First-principles data

the ZrGa$_2$–SiGe(100) interface was studied in r2SCAN with HSE06 band edges (remark: this method failed its lab check), where its electron barrier equals 0.32 eV and its hole barrier equals 0.71 eV.
crystalline MoNb on amorphous HfO2 was studied in r2SCAN (remark: a learned potential made the glass; this method failed its lab check), where its effective work function equals 3.954 eV.
Within r2SCAN, amorphous HfO$_2$ with a crystalline Mo$_3$TaC$_4$ metal gate, interfacial oxygen 4.5 nm⁻² (remark: a learned potential made the glass; this method failed its lab check) is found to have an effective work function of 4.108 eV.
amorphous SiO$_2$/largely crystalline HfO$_2$ with a mixed oxide layer of 50% Sc and 50% Y was studied in r2SCAN (remark: a learned potential made the glass), where its threshold shift equals -0.287 V, its added thickness equals 2.338 Å and its energy per cation from its crystalline oxide equals 0.103 eV.
Within r2SCAN with HSE06 band edges, the RhPb$_2$–GaN(0001) interface (remark: this method failed its lab check) is found to have an electron barrier of 0.51 eV and a hole barrier of 2.64 eV.
Fm-3m MgO(100) on P63/mmc BN(0001) was studied in r2SCAN+rVV10, where its work of separation equals 0.39 J/m², its shortest distance across equals 3.00 Å and its interface dipole equals 0.13 eV.
BaS$_3$(100)/ZrSiO$_4$(100) was studied in r2SCAN+rVV10, where its work of separation equals 0.49 J/m², its shortest distance across equals 2.40 Å and its interface dipole equals -0.18 eV.
Within r2SCAN, Ge in place of Si at the interface of ZrSi(001) on Si(111) (0.49×10¹⁴ per cm²) (remark: an idealized interface; this method failed its lab check) is found to have a shift of the electron barrier (doped less clean) of 0.00 eV.